| formula | symmetry | case | method | remark | result |
|---|---|---|---|---|---|
| Sb2STe2 | Cm | - | SevenNet-0+D3(BJ) (machine-learned potential) | without LO-TO splitting | highest Γ-point phonon frequency 255 cm-1 |
| cubic Lu2AgTl | Fm-3m, #225 | - | rev-vdW-DF2 | doubtful: the pseudopotential, basis or grid may have caused an error | lowest q = 0 optical phonon frequency ν_opt (minus sign if imaginary) 64.12 cm-1 |
| MgCdCl4 | - | sheet, +4% uniaxial strain in its plane, at right angles to a shortest lattice vector | PBEsol | - | EA 3.71 eV |
| orthorhombic Ta3CrO8 | Immm, #71 | - | SevenNet-l3i5 (machine-learned potential) | - | lowest q = 0 optical phonon frequency ν_opt (minus sign if imaginary) 74.36 cm-1 |
| tetragonal Sr2SnRuO6 | P4/mmm, #123 | - | LDA | doubtful | E_form -2.35 eV per atom |
| Sn2CGe | Cm | - | PET-OMat-S (machine-learned potential) | - | E_form 0.57 eV per atom |
| Ca2MgH4P2O10 | P-1 | - | vdW-DF-C09 | - | orientationally averaged effective hole mass (harmonic average) 2.886 mₑ |
| L12 ScAl3 | Pm-3m, #221 | - | r²SCAN+SOC | - | mean atomic volume 17.1 Å³ per atom |